With PBEsol, we obtain for NbFe4Pd in F-43m a magnetization M of 1.06 μB per atom.

Calculations on In3AlAs4 in Pm with r2SCAN+SOC yield a volume per atom of 26.9 A^3/atom.